Pd(110) grown on Ga2AsP(100) [zincblende (110)] by r2SCAN+rVV10 → shortest interatomic distance across the interface 2.45 Å, dipole potential step across the interface 0.0836 eV
P4/nmm LaCuOS(001) on Fd-3m Ge(100) by r2SCAN+rVV10 → shortest interatomic distance across the interface 2.43 Å, dipole potential step across the interface -0.316 eV